Computed values

r²SCAN+rVV10 run on amorphous AlF3 (a-AlF3), reaction Al(CO)* + CO(g) → Al(CO)2* at a top Al atom (originally bonded to 5 F), 1.39 nm² cell (remark: not checked against measurements; a state may be metastable; one site of one small amorphous model) finished: ligand uptake energy (negative = exothermic) = 0.09 eV
HSE06-D3(BJ)//r²SCAN+rVV10 run on ScF3(100) slab at its fivefold-coordinated site, reaction Sc(OiPr)* + F* + iPrOH(g) → Sc(OiPr)2* + HF(g) at a top Sc atom (originally bonded to 5 F), 1.62 nm² cell (remark: not checked against measurements; a state may be metastable; includes a rearrangement of the surface) finished: ligand uptake energy (negative = exothermic) = 0.51 eV
RPBE//r²SCAN+rVV10 run on β-ZrF4(100) with one additional formula unit of ZrF4, reaction Zr* + F* + SiH4(g) → ZrH* + SiH3F(g) at the added Zr atom (originally bonded to 6 F), 1.54 nm² cell (remark: not checked against measurements) finished: ligand uptake energy (negative = exothermic) = 0.93 eV
ωB97M-V//r²SCAN+rVV10 run on MnCl2(10-14) surface, reaction Mn(OiPr)* + Cl* + iPrOH(g) → Mn(OiPr)2* + HCl(g) at a top Mn atom (originally bonded to 5 Cl), 1.58 nm² cell (remark: not checked against measurements) finished: ligand uptake energy (negative = exothermic) = 0.50 eV
RPBE//r²SCAN+rVV10 run on fluorinated monoclinic HfO2(-111), with 18.3 F per nm², reaction Hf(C2H5)* + F* + C2H6(g) → Hf(C2H5)2* + HF(g) at a top Hf atom (originally bonded to 6 F; already out on the surface, 6.3 Å from its lattice site), in a rebuilt form of the surface, 1.31 nm² cell (remark: not checked against measurements; the surface has many rebuilt forms, and lower ones may exist; the surface is metastable, as it has a lower form) finished: ligand uptake energy (negative = exothermic) = 2.73 eV
ωB97M-V//r²SCAN+rVV10 run on HfF4(100) + 1 HfF4 unit, reaction Hf(C2H5)3* + F* + C2H6(g) → Hf(C2H5)4* + HF(g) at the added Hf atom (originally bonded to 6 F), 1.52 nm² cell (remark: not checked against measurements) finished: ligand uptake energy (negative = exothermic) = 3.07 eV
r²SCAN+rVV10 run on bare (010) surface of β-Ga2O3, reaction Ga* + Hacnac(g) → Ga(acnac)* + H* (on O) (acnac = 4-iminopent-2-en-2-olate) at a top Ga atom (originally bonded to 3 O), 1.37 nm² cell (remark: not checked against measurements; the surface is metastable, as it has a lower form) finished: ligand uptake energy (negative = exothermic) = -3.94 eV